With rVV10, we obtain for Pt3STe3Se2 (space group R3) (remark: doubtful: the cell and its end members may not have kept one structure) a ΔE_mix vs. R3 Pt3SSe5 and R3 Pt3STe5 of 2.993 meV per atom.